DFT results

We ran HISS on the titanium interstitial (Ti_i) in baddeleyite-type hafnium dioxide (overall spin moment 1 μB when the defect charge is -1, 0 μB when it is -2) (remark: the host also self-traps holes; such values missed their lab check) and found that its full width at half maximum of the emission band at 0 K for hole capture at charge -2 is 0.41 eV.
We ran HISS on a pair made of manganese incorporated on the gallium sublattice and a gallium vacancy (Mn_Ga–V_Ga) in wurtzite gallium(III) nitride (overall spin moment 2 μB when the defect charge is -1, 3 μB when it is -2) (remark: the spin is unsure; may be a broken-symmetry spin state; such values missed their lab check) and found that its PL FWHM (0 K, electron capture, initial charge -1) is 0.45 eV and its full width at half maximum of the emission band at 0 K for hole capture at charge -2 is 0.43 eV.
We ran DD-r2SCAN on manganese incorporated on the silicon sublattice (Mn_Si) in β-trisilicon tetranitride (P6_3/m) (overall spin moment 2 μB when the defect charge is +1, 3 μB when it is 0) (remark: such values missed their lab check) and found that its PL FWHM (0 K, electron capture, initial charge +1) is 0.64 eV.
When technetium incorporated on the silicon sublattice (Tc_Si) in 4H-carborundum (Si(k) site, total magnetization 2 μ_B (q = +1) and 1 μ_B (q = 0)) is calculated with DFT (r2SCAN) (remark: such values missed their lab check), the PL FWHM (0 K, electron capture, initial charge +1) is 0.30 eV and the full width at half maximum of the emission band at 0 K for hole capture at charge 0 is 0.32 eV.
When a pair made of a substitutional gold dopant and the fluorine interstitial (Au_Si–F_i) in diamond cubic elemental silicon (overall spin moment 1 μB when the defect charge is +1, 2 μB when it is 0) is calculated with DD-r2SCAN (remark: it has rearranged away from the named sites; the spin is unsure; such values missed their lab check), the PL FWHM (0 K, electron capture, initial charge +1) is 0.08 eV and the full width at half maximum of the emission band at 0 K for hole capture at charge 0 is 0.08 eV.
When an oxygen divacancy (V_O–V_O) in beta-gallia (C2/m) (at O sites with 3 Ga neighbors (average 1.87 Å) and 3 Ga neighbors (average 1.87 Å), spin moment 1 μB in the +1 charge state and 0 μB in the 0 charge state, with the +1 charge state in a metastable structure) is calculated with HISS (remark: one charge is never the lowest (negative U); such values missed their lab check), the PL FWHM (0 K, electron capture, initial charge +1) is 0.57 eV.
When a pair made of magnesium incorporated on the silicon sublattice and tin incorporated on the silicon sublattice (Mg_Si–Sn_Si) in low quartz (silicon dioxide) (net spin moment: 1 μB for charge -1, 0 μB for charge -2, metastable defect configuration for charge -2) is calculated with hybrid DFT (HSE06) (remark: such values missed their lab check), the PL FWHM (0 K, electron capture, initial charge -1) is 0.67 eV and the full width at half maximum of the emission band at 0 K for hole capture at charge -2 is 0.52 eV.
We ran hybrid DFT (HSE06) on a vacancy of O in HfZrO4 (Pc) (on the O site with 2 Hf + 2 Zr neighbours at a mean 2.19 Å, net spin 1 μB at charge +1 and 0 μB at charge 0, in a metastable form at charge +1) (remark: such values missed their lab check) and found that its PL FWHM (0 K, electron capture, initial charge +1) is 0.47 eV.
When a pair made of a silicon vacancy and the fluorine interstitial (V_Si–F_i) in zinc blende Si0.5Ge0.5 (F-43m) (alloy with ordered site occupancy, spin-only moment 1 μ_B at charge state 0, 2 μ_B at charge state -1) is calculated with HISS (remark: the same atoms are lower as another defect; the spin is unsure; such values missed their lab check), the PL FWHM (0 K, electron capture, initial charge 0) is 0.07 eV and the full width at half maximum of the emission band at 0 K for hole capture at charge -1 is 0.10 eV.